Calculated properties

crystal; system; method; remark; shift of the metal/oxide barrier for electrons (positive toward higher effective work function) [eV]
Ti vacancy in a stack of amorphous ZrO2 between TiN(001) electrodes with 5.2 more O per nm²; outermost electrode layer at interface 1, site coordinated by 5 N + 1 O, 8.6×10¹³ cm⁻²; LAK; "one site in one model; includes another atom's leaving its site; includes a wider rearrangement of the stack; another form of the defect shifts it differently; only its sign was checked against measurements"; 0.01